SrPd<sub>4</sub>Ga<sub>2</sub>Al (R-3m) by r2SCAN => ħω_p 5.65 eV, Fermi velocity v<sub>F</sub> (rms) 6.98 ×10⁵ m/s, product of resistivity and mean free path 11.8 ×10⁻¹⁶ Ω m², smallest principal plasma frequency 3.82 eV, highest plasma frequency ω<sub>p</sub> in any direction 6.37 eV, resistivity × MFP along the best axis 9.16 ×10⁻¹⁶ Ω m²
CaMg<sub>4</sub>V<sub>3</sub>O<sub>12</sub> (Cc) by r2SCAN+U => principal EFG component V<sub>zz</sub> at the Ca site 1.78 ×10²¹ V/m², η<sub>Q</sub>(Ca) 0.46, magnitude of e²qQ/h at the Ca site 1.75 MHz, highest Ca NQR frequency 0.368 MHz
CaAcPTe (R3m) by r2SCAN+rVV10 => m<sub>h</sub> (∥ ab) 0.82 m_e, m<sub>h</sub>* along c 0.69 m_e
EuSn<sub>2</sub>O<sub>2</sub>(OH)<sub>2</sub> (P2<sub>1</sub>) by r2SCAN+rVV10 => O–H nearest-neighbor distance 0.97 Å, Sn–O nearest-neighbor distance 2.06 Å, Eu–O nearest-neighbor distance 2.41 Å
NbCrPd6 (P4/mmm) by r2SCAN => magnitude of e²qQ/h at the Cr site 4.52 MHz, highest Cr NQR frequency 2.26 MHz
Ba5SnGe2 (I4/mcm) by r2SCAN => ħω_p 0.88 eV, Fermi velocity v<sub>F</sub> (rms) 2.21 ×10⁵ m/s, product of resistivity and mean free path 164 ×10⁻¹⁶ Ω m², smallest principal plasma frequency 0.42 eV, highest plasma frequency ω<sub>p</sub> in any direction 1.04 eV, resistivity × MFP along the best axis 122 ×10⁻¹⁶ Ω m²
Hf3Fe2Ru (P4/mmm) by r2SCAN => bare intraband plasma frequency ħω_p 3.40 eV, smallest principal value of unscreened ħω_p 3.03 eV, ħω of the lowest plasmon 13.06 eV, α<sub>s</sub> (opaque sample) 46 %, visible light transmission (VLT) through a 10 nm film 23 %, spectral width of the indefinite-permittivity range 0.00 eV
Cu<sub>2</sub>RhO<sub>2</sub>(SeO<sub>4</sub>) (C2/c) by r2SCAN+U => Cu 3d projected DOS at the Fermi level (states/eV per Cu atom) 1.22, Rh 4d projected DOS at the Fermi level (states/eV per Rh atom) 0.28, Se 4p projected DOS at the Fermi level (states/eV per Se atom) 0.056, O 2p projected DOS at the Fermi level (states/eV per O atom) 0.18
Cs<sub>3</sub>Ta(O<sub>2</sub>)<sub>4</sub> (I-42m) by r2SCAN => energy separation ΔE to the next valence band 0.02 eV
Y4CoIn (C2/c) by r2SCAN => Y 4d projected DOS at the Fermi level (states/eV per Y atom) 0.75, Co 3d projected DOS at the Fermi level (states/eV per Co atom) 0.37, In 5s projected DOS at the Fermi level (states/eV per In atom) 0.019, In 5p projected DOS at the Fermi level (states/eV per In atom) 0.46
Ba<sub>2</sub>Au<sub>3</sub>In<sub>5</sub> (Ibam) by r2SCAN => principal EFG component V<sub>zz</sub> at the Ba site 4.07 ×10²¹ V/m², η<sub>Q</sub>(Ba) 0.12, magnitude of e²qQ/h at the Ba site 23.2 MHz, highest Ba NQR frequency 11.6 MHz
La6BiSb5 (C2/m) by r2SCAN+rVV10 => calculated band gap with SOC 0.00 eV
Ca<sub>3</sub>PdAl<sub>3</sub>Ge<sub>2</sub> (P-62m) by r2SCAN => number of electrons in occupied 4p states per Ge atom 3.6, Ge 4p-band center vs. E<sub>F</sub> (occupied states) -2.03 eV
Zr<sub>2</sub>CoIrSb<sub>2</sub> (Pm) by r2SCAN => electron effective mass along [100] 1.3 m_e, electron effective mass along b 2.0 m_e
HfPdAgAl (F-43m) by r2SCAN => Bader partial charge averaged over Hf sites 1.68 e, Bader partial charge averaged over Pd sites -1.61 e, Bader partial charge averaged over Ag sites -1.04 e, Bader partial charge averaged over Al sites 0.97 e
A-type Y2O3 (P-3m1) by r2SCAN => m<sub>h</sub> (∥ ab) 1.7 m_e, m<sub>h</sub>* along c 0.78 m_e